Relaxed structures from a DFT study of interstitial Ru at the 30° Shockley partial in Si (Fd-3m)

They can include metastable forms and reference structures, such as a clean host or a free molecule. Learned potentials proposed many of the starting structures, and made any amorphous part.

The defect in the dipole's cell (RuSi576, charge -1, net moment 1 μB), relaxed in r2SCAN:
577
Lattice="20.5541 -18.8822 0.9265 19.5229 18.8822 -0.7957 0 0 15.3992" pbc="T T T"
Si 11.992 9.032 -0.316
Si 27.572 9.82 -0.253
Si 25.394 6.665 -0.157
Si 25.367 9.015 -0.175
Si 14.234 9.811 -0.205
Si 14.256 12.177 -0.192
Si 16.555 3.534 -0.076
Si 16.503 5.89 -0.146
Si 23.182 5.88 -0.11
Si 18.728 6.67 -0.115
Si 18.708 9.027 -0.137
Si 20.932 9.808 -0.129
Si 20.938 12.165 -0.107
Si 16.497 12.958 -0.122
Si 23.159 12.95 -0.13
Si 16.552 15.32 -0.056
Si 23.192 15.307 -0.069
Si 21.031 2.742 -0.03
Si 23.242 3.527 -0.047
Si 18.796 16.109 -0.025
Si 12.38 -0.409 0.145
Si 18.921 -0.395 0.093
Si 25.713 -0.377 0.117
Si 14.551 0.391 0.076
Si 21.127 0.388 0.081
Si 19.053 -2.747 0.189
Si 12.423 -2.777 0.269
Si 25.779 -2.731 0.279
Si 28.092 -6.653 0.41
Si 10.289 -6.033 0.438
Si 10.284 -3.725 0.438
Si 30.769 0.623 0.385
Si 30.323 -5.82 0.51
Si 30.338 -3.427 0.458
Si 8.05 -6.729 0.56
Si 5.876 -2.77 0.671
Si 32.641 -2.774 0.743
Si 5.949 -0.389 0.846
Si 3.784 0.412 0.934
Si 32.92 -0.451 1
Si 39.525 -0.403 1.066
Si 37.325 0.399 1.111
Si 4.063 2.766 1.159
Si 6.332 3.532 1.242
Si 6.377 5.896 1.32
Si 33.128 3.631 1.421
Si 33.14 5.961 1.468
Si 8.626 6.65 1.521
Si 28.713 6.705 1.623
Si 28.692 9.045 1.643
Si 10.874 9.845 1.581
Si 9.184 -0.622 1.717
Si 10.951 2.696 1.683
Si 13.137 5.882 1.684
Si 15.358 9.031 1.735
Si 31.015 2.7 1.794
Si 13.175 3.518 1.767
Si 26.577 3.525 1.811
Si 19.848 5.882 1.819
Si 26.517 5.882 1.753
Si 15.369 6.669 1.762
Si 22.066 6.663 1.812
Si 22.041 9.017 1.792
Si 17.59 9.812 1.784
Si 24.257 9.798 1.757
Si 24.255 12.148 1.776
Si 17.605 12.173 1.805
Si 19.835 12.956 1.825
Si 17.686 2.745 1.872
Si 24.37 2.741 1.876
Si 19.904 3.527 1.881
Si 19.884 15.314 1.892
Si 22.11 16.108 1.879
Si 15.6 -0.398 2.048
Si 22.274 -0.396 2
Si 11.244 0.37 2.041
Si 17.806 0.393 2.014
Si 24.479 0.387 1.976
Si 17.962 -16.112 2.085
Si 20.189 -15.318 2.07
Si 20.24 -12.959 2.147
Si 20.185 -3.531 2.122
Si 15.728 -2.752 2.134
Si 22.403 -2.749 2.131
Si 22.47 -12.174 2.166
Si 15.827 -12.147 2.197
Si 15.828 -9.801 2.228
Si 22.49 -9.813 2.199
Si 18.042 -9.018 2.193
Si 24.723 -9.032 2.248
Si 18.02 -6.667 2.182
Si 24.72 -6.668 2.231
Si 13.571 -5.904 2.245
Si 20.237 -5.885 2.175
Si 13.529 -3.551 2.195
Si 26.934 -3.504 2.234
Si 29.115 -0.298 2.19
Si 11.388 -9.065 2.349
Si 26.952 -5.873 2.309
Si 9.169 -2.881 2.329
Si 29.169 -2.673 2.342
Si 29.2 -9.85 2.406
Si 11.376 -6.727 2.372
Si 31.442 -6.655 2.468
Si 6.944 -5.956 2.502
Si 6.961 -3.617 2.546
Si 33.692 -5.904 2.649
Ru 31.337 0.433 2.602
Si 33.732 -3.54 2.703
Si 7.253 0.368 2.695
Si 35.988 -2.763 2.797
Si 2.712 -0.405 2.852
Si 0.521 0.401 2.897
Si 36.161 -0.397 3.006
Si 33.98 0.478 2.984
Si 7.478 2.708 3.151
Si 34.217 2.82 3.291
Si 32.025 6.714 3.416
Si 9.749 3.435 3.539
Si 9.754 5.827 3.48
Si 29.798 5.981 3.548
Si 11.992 9.033 3.535
Si 29.807 3.661 3.581
Si 11.989 6.652 3.582
Si 14.231 9.817 3.647
Si 27.585 9.81 3.59
Si 14.321 2.738 3.734
Si 16.498 5.885 3.704
Si 23.189 5.881 3.736
Si 18.725 6.667 3.734
Si 25.401 6.668 3.683
Si 18.708 9.025 3.711
Si 25.373 9.019 3.671
Si 20.933 9.808 3.719
Si 14.249 12.186 3.661
Si 20.945 12.166 3.739
Si 16.49 12.964 3.728
Si 23.169 12.951 3.716
Si 21.036 2.743 3.816
Si 27.654 2.766 3.763
Si 16.548 3.527 3.775
Si 23.246 3.527 3.794
Si 16.537 15.327 3.795
Si 23.215 15.31 3.775
Si 18.78 16.111 3.826
Si 18.957 -0.394 3.933
Si 25.527 -0.402 3.941
Si 21.16 0.39 3.919
Si 27.692 0.406 3.917
Si 21.273 -16.113 3.988
Si 16.9 -15.291 4.037
Si 23.516 -15.32 4.017
Si 19.06 -2.748 4.036
Si 12.228 -0.427 4.05
Si 14.441 0.388 3.955
Si 23.574 -12.961 4.094
Si 16.923 -12.94 4.106
Si 19.14 -12.16 4.082
Si 19.15 -9.806 4.114
Si 21.373 -9.027 4.12
Si 21.354 -6.671 4.108
Si 16.904 -5.89 4.109
Si 23.579 -5.894 4.139
Si 16.851 -3.537 4.058
Si 23.532 -3.538 4.078
Si 12.417 -2.773 4.126
Si 25.753 -2.747 4.119
Si 25.817 -12.186 4.162
Si 12.507 -9.836 4.244
Si 25.843 -9.819 4.187
Si 14.712 -9.029 4.163
Si 14.694 -6.679 4.157
Si 28.082 -9.039 4.304
Si 28.09 -6.661 4.261
Si 10.246 -5.913 4.294
Si 10.226 -3.552 4.3
Si 30.335 -3.467 4.304
Si 8.047 -6.726 4.41
Si 30.328 -5.848 4.367
Si 5.918 -2.791 4.512
Si 32.606 -2.724 4.618
Si 6.13 -0.429 4.633
Si 3.922 0.393 4.737
Si 32.813 -0.374 4.886
Si 39.458 -0.4 4.924
Si 30.733 0.651 4.914
Si 37.253 0.405 4.969
Si 4.083 2.757 4.997
Si 6.346 3.522 5.076
Si 33.111 3.62 5.249
Si 6.385 5.89 5.161
Si 33.128 5.955 5.321
Si 8.631 6.648 5.367
Si 10.876 9.84 5.436
Si 10.926 2.682 5.548
Si 30.901 2.897 5.475
Si 13.13 5.871 5.537
Si 28.704 6.713 5.507
Si 28.69 9.052 5.507
Si 13.162 3.503 5.622
Si 26.503 5.902 5.614
Si 15.365 6.661 5.612
Si 15.357 9.025 5.581
Si 22.041 9.016 5.64
Si 17.59 9.809 5.63
Si 24.257 9.795 5.605
Si 24.252 12.144 5.629
Si 17.608 12.17 5.647
Si 17.69 2.745 5.717
Si 24.348 2.745 5.736
Si 19.907 3.528 5.728
Si 26.543 3.552 5.675
Si 19.85 5.882 5.665
Si 22.067 6.663 5.658
Si 19.84 12.955 5.669
Si 19.891 15.314 5.73
Si 22.121 16.109 5.717
Si 28.863 -0.377 5.834
Si 17.828 0.393 5.836
Si 17.952 -16.112 5.944
Si 20.181 -15.318 5.93
Si 15.632 -0.399 5.854
Si 22.247 -0.399 5.876
Si 24.443 0.39 5.862
Si 20.233 -12.959 6
Si 15.819 -12.153 6.046
Si 22.463 -12.173 6.019
Si 22.485 -9.814 6.05
Si 18.037 -9.023 6.044
Si 18.015 -6.67 6.037
Si 20.232 -5.889 6.028
Si 13.535 -3.554 6.044
Si 20.179 -3.534 5.975
Si 15.732 -2.752 5.975
Si 22.395 -2.752 5.984
Si 11.094 0.35 5.992
Si 15.821 -9.804 6.08
Si 24.718 -9.036 6.1
Si 24.71 -6.674 6.08
Si 13.576 -5.907 6.087
Si 26.908 -3.522 6.082
Si 11.388 -9.067 6.174
Si 11.379 -6.73 6.173
Si 26.942 -5.886 6.158
Si 29.138 -2.708 6.159
Si 29.201 -9.851 6.256
Si 31.444 -6.661 6.325
Si 9.146 -2.872 6.306
Si 6.939 -5.959 6.356
Si 6.945 -3.622 6.424
Si 33.686 -5.888 6.502
Si 33.721 -3.515 6.567
Si 2.764 -0.402 6.641
Si 7.096 0.396 6.644
Si 35.982 -2.755 6.653
Si 0.566 0.401 6.692
Si 36.106 -0.385 6.878
Si 33.89 0.452 6.917
Si 9.145 -0.62 6.961
Si 7.45 2.726 7.02
Si 34.149 2.799 7.151
Si 9.747 5.832 7.334
Si 32.024 6.725 7.274
Si 9.734 3.444 7.395
Si 29.829 3.598 7.448
Si 29.815 5.943 7.418
Si 11.987 6.65 7.433
Si 11.994 9.029 7.385
Si 27.572 9.821 7.441
Si 25.387 6.674 7.542
Si 25.364 9.022 7.525
Si 14.234 9.813 7.491
Si 14.256 12.183 7.5
Si 14.337 2.738 7.581
Si 27.652 2.774 7.601
Si 16.558 3.531 7.623
Si 16.506 5.886 7.551
Si 23.177 5.883 7.589
Si 18.731 6.668 7.583
Si 18.711 9.025 7.56
Si 20.935 9.806 7.568
Si 20.941 12.163 7.588
Si 23.161 12.948 7.566
Si 16.499 12.959 7.571
Si 16.555 15.319 7.633
Si 23.195 15.305 7.626
Si 27.781 0.423 7.736
Si 21.023 2.743 7.67
Si 23.231 3.53 7.652
Si 18.798 16.11 7.667
Si 21.289 -16.114 7.83
Si 12.382 -0.409 7.846
Si 18.915 -0.396 7.794
Si 25.59 -0.394 7.788
Si 14.555 0.391 7.777
Si 21.118 0.388 7.781
Si 16.857 -15.313 7.887
Si 23.53 -15.323 7.857
Si 23.58 -12.963 7.938
Si 19.128 -12.172 7.933
Si 16.843 -3.534 7.911
Si 23.53 -3.535 7.929
Si 19.051 -2.749 7.888
Si 16.905 -12.956 7.957
Si 25.823 -12.192 8.007
Si 19.144 -9.814 7.965
Si 25.845 -9.823 8.034
Si 14.707 -9.029 8.016
Si 21.368 -9.031 7.972
Si 14.683 -6.679 8.011
Si 21.354 -6.674 7.959
Si 16.894 -5.888 7.961
Si 23.579 -5.893 7.99
Si 12.424 -2.777 7.969
Si 25.754 -2.746 7.973
Si 12.492 -9.813 8.098
Si 28.086 -6.659 8.112
Si 10.289 -6.034 8.137
Si 10.285 -3.725 8.138
Si 28.083 -9.04 8.154
Si 30.322 -5.836 8.211
Si 30.323 -3.445 8.156
Si 8.05 -6.728 8.257
Si 5.879 -2.772 8.367
Si 32.595 -2.706 8.495
Si 5.953 -0.391 8.537
Si 3.789 0.412 8.621
Si 39.534 -0.402 8.736
Si 37.337 0.402 8.771
Si 32.799 -0.351 8.885
Si 4.066 2.766 8.856
Si 6.334 3.532 8.941
Si 6.378 5.897 9.02
Si 33.111 3.615 9.129
Si 33.13 5.953 9.177
Si 8.627 6.65 9.221
Si 28.694 6.736 9.341
Si 28.685 9.069 9.35
Si 10.877 9.842 9.282
Si 9.183 -0.622 9.417
Si 10.952 2.696 9.383
Si 30.902 2.894 9.387
Si 13.139 5.88 9.384
Si 15.362 9.025 9.426
Si 13.177 3.517 9.467
Si 26.548 3.549 9.53
Si 19.849 5.882 9.521
Si 26.503 5.902 9.461
Si 15.372 6.665 9.458
Si 22.067 6.663 9.516
Si 22.042 9.017 9.494
Si 17.593 9.81 9.479
Si 24.258 9.8 9.46
Si 24.255 12.149 9.477
Si 17.61 12.169 9.498
Si 19.84 12.954 9.52
Si 17.688 2.745 9.575
Si 24.351 2.748 9.583
Si 19.907 3.527 9.587
Si 19.891 15.311 9.583
Si 22.116 16.107 9.574
Si 22.256 -0.398 9.707
Si 28.824 -0.37 9.696
Si 11.244 0.369 9.741
Si 17.811 0.393 9.72
Si 24.452 0.393 9.69
Si 17.96 -16.114 9.78
Si 20.187 -15.318 9.767
Si 20.238 -12.96 9.845
Si 20.179 -3.533 9.823
Si 15.729 -2.751 9.835
Si 22.395 -2.751 9.834
Si 15.604 -0.397 9.752
Si 15.82 -12.154 9.9
Si 22.468 -12.176 9.865
Si 15.822 -9.805 9.929
Si 22.487 -9.817 9.898
Si 18.037 -9.023 9.893
Si 24.719 -9.037 9.948
Si 18.016 -6.671 9.883
Si 24.71 -6.675 9.93
Si 13.572 -5.902 9.946
Si 20.233 -5.888 9.876
Si 13.53 -3.549 9.896
Si 26.904 -3.521 9.937
Si 26.941 -5.885 10.01
Si 9.169 -2.882 10.028
Si 29.129 -2.699 10.018
Si 30.896 0.626 9.951
Si 29.202 -9.849 10.107
Si 11.388 -9.06 10.054
Si 11.376 -6.723 10.075
Si 31.45 -6.657 10.166
Si 6.944 -5.956 10.202
Si 6.961 -3.617 10.245
Si 33.7 -5.902 10.342
Si 33.744 -3.536 10.401
Si 7.249 0.367 10.393
Si 36.014 -2.771 10.493
Si 2.725 -0.405 10.537
Si 0.539 0.403 10.573
Si 36.288 -0.413 10.694
Si 34.121 0.39 10.733
Si 7.477 2.707 10.85
Si 34.2 2.765 10.995
Si 32.028 6.717 11.128
Si 9.748 3.434 11.238
Si 9.754 5.826 11.18
Si 11.993 9.031 11.235
Si 29.804 3.712 11.293
Si 29.789 6.022 11.266
Si 11.989 6.65 11.281
Si 14.237 9.803 11.337
Si 27.582 9.818 11.302
Si 14.261 12.167 11.345
Si 14.322 2.738 11.435
Si 27.663 2.763 11.449
Si 16.498 5.885 11.404
Si 23.19 5.882 11.443
Si 18.725 6.668 11.435
Si 25.401 6.673 11.398
Si 18.708 9.026 11.411
Si 25.371 9.024 11.378
Si 20.933 9.809 11.419
Si 20.945 12.167 11.439
Si 16.5 12.951 11.424
Si 23.168 12.953 11.417
Si 21.04 2.744 11.525
Si 16.549 3.528 11.476
Si 23.252 3.527 11.513
Si 16.558 15.31 11.488
Si 23.213 15.311 11.475
Si 18.796 16.107 11.52
Si 18.965 -0.392 11.642
Si 25.527 -0.394 11.65
Si 21.171 0.391 11.637
Si 27.701 0.394 11.593
Si 21.278 -16.112 11.683
Si 16.883 -15.313 11.731
Si 23.519 -15.318 11.714
Si 19.062 -2.746 11.74
Si 14.441 0.389 11.656
Si 16.916 -12.956 11.805
Si 23.577 -12.959 11.793
Si 19.136 -12.169 11.78
Si 19.146 -9.812 11.814
Si 21.37 -9.03 11.821
Si 21.353 -6.673 11.809
Si 16.905 -5.888 11.81
Si 23.578 -5.893 11.84
Si 16.853 -3.536 11.76
Si 23.529 -3.537 11.78
Si 12.416 -2.771 11.826
Si 25.748 -2.74 11.826
Si 12.227 -0.426 11.751
Si 25.819 -12.184 11.861
Si 12.509 -9.833 11.948
Si 25.845 -9.816 11.886
Si 14.714 -9.026 11.865
Si 14.695 -6.677 11.859
Si 28.085 -9.034 12.004
Si 28.094 -6.654 11.961
Si 10.244 -5.91 11.995
Si 10.225 -3.55 12.001
Si 30.348 -3.446 12
Si 8.045 -6.72 12.114
Si 30.333 -5.834 12.055
Si 5.917 -2.791 12.212
Si 32.641 -2.739 12.325
Si 6.124 -0.428 12.334
Si 3.914 0.393 12.438
Si 30.947 0.61 12.411
Si 33.014 -0.404 12.636
Si 39.525 -0.407 12.615
Si 37.349 0.401 12.656
Si 4.082 2.757 12.697
Si 6.345 3.521 12.775
Si 6.385 5.89 12.861
Si 33.138 3.605 12.95
Si 33.141 5.945 13.025
Si 30.942 2.854 13.127
Si 8.631 6.649 13.066
Si 10.875 9.847 13.132
Si 10.924 2.682 13.248
Si 13.129 5.871 13.237
Si 28.712 6.713 13.236
Si 28.692 9.052 13.217
Si 13.161 3.503 13.321
Si 26.517 5.891 13.318
Si 15.364 6.662 13.312
Si 15.357 9.025 13.281
Si 22.039 9.017 13.342
Si 17.59 9.808 13.332
Si 24.255 9.798 13.31
Si 24.25 12.147 13.332
Si 17.69 2.747 13.419
Si 24.379 2.743 13.447
Si 19.907 3.529 13.432
Si 26.584 3.537 13.393
Si 19.849 5.884 13.368
Si 22.067 6.664 13.362
Si 17.609 12.169 13.352
Si 19.839 12.955 13.372
Si 19.892 15.313 13.434
Si 22.12 16.11 13.42
Si 29.008 -0.336 13.45
Si 17.828 0.395 13.539
Si 17.963 -16.112 13.638
Si 20.187 -15.313 13.624
Si 15.632 -0.398 13.555
Si 22.286 -0.394 13.591
Si 24.497 0.39 13.599
Si 20.239 -12.956 13.698
Si 15.825 -12.153 13.746
Si 22.468 -12.168 13.718
Si 22.491 -9.808 13.749
Si 18.04 -9.021 13.744
Si 18.018 -6.668 13.737
Si 20.236 -5.885 13.729
Si 13.535 -3.553 13.744
Si 20.185 -3.53 13.677
Si 15.733 -2.751 13.676
Si 22.404 -2.748 13.69
Si 11.09 0.351 13.691
Si 15.825 -9.804 13.779
Si 24.724 -9.026 13.799
Si 24.721 -6.662 13.779
Si 13.576 -5.905 13.787
Si 26.93 -3.494 13.781
Si 11.388 -9.063 13.876
Si 11.379 -6.728 13.873
Si 26.955 -5.865 13.856
Si 29.165 -2.674 13.852
Si 29.202 -9.85 13.955
Si 31.446 -6.652 14.021
Si 9.143 -2.871 14.007
Si 6.936 -5.956 14.061
Si 6.942 -3.619 14.126
Si 33.705 -5.927 14.186
Si 33.761 -3.573 14.239
Si 36.012 -2.771 14.343
Si 7.089 0.396 14.348
Si 2.764 -0.402 14.354
Si 0.567 0.4 14.413
Si 36.241 -0.408 14.554
Si 34.069 0.412 14.59
Si 9.14 -0.618 14.661
Si 7.448 2.726 14.72
Si 34.174 2.777 14.857
Si 9.746 5.832 15.034
Si 32.028 6.724 14.969
Si 9.732 3.444 15.094
Si 29.846 5.875 15.112
Si 11.985 6.652 15.132
Si 29.95 3.494 15.205
Si 14.334 2.739 15.28
Si 27.735 2.745 15.302
Si 21.288 -16.113 15.53
Si 27.993 0.401 15.466
Si 16.868 -15.313 15.584
Si 23.529 -15.322 15.556
Si 23.581 -12.961 15.637
Si 19.135 -12.169 15.632
Si 16.845 -3.533 15.61
Si 23.552 -3.524 15.63
Si 16.914 -12.955 15.656
Si 25.824 -12.19 15.706
Si 19.15 -9.811 15.664
Si 25.847 -9.82 15.733
Si 14.71 -9.028 15.714
Si 21.374 -9.026 15.671
Si 14.685 -6.679 15.71
Si 21.363 -6.668 15.659
Si 16.896 -5.887 15.66
Si 23.59 -5.883 15.69
Si 12.497 -9.815 15.793
Si 28.085 -9.035 15.852
